Computed values

r2SCAN predicts that Sr2BiTaO6 (space group #36) has a density of 6.34 g/cm³, an energy above competing phases of 61 meV/atom and a cohesive energy of 5.83 eV/atom.